With LAK on r2SCAN+rVV10 geometries, we obtain for As-doped 2H-MoTe₂ (P63/mmc, 6.25% of Te sites substituted, 1.6×10²¹ cm⁻³) (non-SOC calculation, bulk layered phase, ordered array of charge-neutral dopants, undoped lattice constants from r2SCAN+rVV10) (remark: not checked against measurements; its carriers are neither clearly free nor bound) an energy of the K conduction valley above the CBM, undoped host of 0.171 eV, a change on doping in the energy of the conduction valley at K relative to the band edge of -0.062 eV and a depth of the valence valley at K below the valence band edge in the undoped host of 0.025 eV. With LAK on r2SCAN+rVV10 geometries, we obtain for Br-substituted 2H-MoS₂ (P63/mmc, 2.08% of S replaced, N_Br = 7.7×10²⁰ cm⁻³) (bulk van der Waals crystal, ordered neutral dopants, lattice fixed at undoped-host r2SCAN+rVV10 values, 3m site, without spin-orbit coupling) (remark: not checked against measurements; another form is close in energy, and other methods may prefer it) an energy of the K conduction valley above the CBM, undoped host of 0.039 eV and a change on doping in the energy of the conduction valley at K relative to the band edge of 0.090 eV. Calculations on Se-doped 2H-MoS₂ (P63/mmc, 6.25% of S sites substituted, 2.3×10²¹ cm⁻³) (non-SOC calculation, bulk layered phase, ordered array of charge-neutral dopants, undoped lattice constants from r2SCAN+rVV10) with HSE06 on r2SCAN+rVV10 geometries (remark: not checked against measurements) yield an energy of the K conduction valley above the CBM, undoped host of 0.002 eV and a change on doping in the energy of the conduction valley at K relative to the band edge of 0.068 eV. With HSE06 on r2SCAN+rVV10 geometries, we obtain for Se-substituted 2H-MoS₂ (P63/mmc, 2.08% of S replaced, N_Se = 7.7×10²⁰ cm⁻³) (non-SOC calculation, bulk layered phase, ordered array of charge-neutral dopants, undoped lattice constants from r2SCAN+rVV10) (remark: not checked against measurements) an energy of the K conduction valley above the CBM, undoped host of 0.001 eV and a change on doping in the energy of the conduction valley at K relative to the band edge of 0.025 eV. With HSE06 on r2SCAN+rVV10 geometries, we obtain for 2H-MoS2 (P63/mmc) with Os on 4.17% of the Mo sites (7.7×10²⁰ cm⁻³) (bulk layered crystal, periodic array of neutral dopants, at the undoped r2SCAN+rVV10 lattice, site symmetry mm2, no spin-orbit coupling) (remark: not checked against measurements) an energy of the K conduction valley above the CBM, undoped host of 0.001 eV and a change on doping in the energy of the conduction valley at K relative to the band edge of -0.038 eV. Calculations on 2H-MoTe2 (P63/mmc) with Re on 12.5% of the Mo sites (1.6×10²¹ cm⁻³) (bulk layered crystal, periodic array of neutral dopants, at the undoped r2SCAN+rVV10 lattice, site symmetry mm2, no spin-orbit coupling) with HSE06 on r2SCAN+rVV10 geometries (remark: not checked against measurements; another form is close in energy, and other methods may prefer it) yield an energy of the K conduction valley above the CBM, undoped host of 0.175 eV, a depth of the valence valley at K below the valence band edge in the undoped host of 0.054 eV and a doping-induced change in the depth of the K valence valley below the VBM of -0.073 eV.